Computed values

- orthorhombic BaCaSnAs₂ (Cmc2₁, orthorhombic): PET-MAD-S 1.6 (machine-learned potential) bulk modulus 38 GPa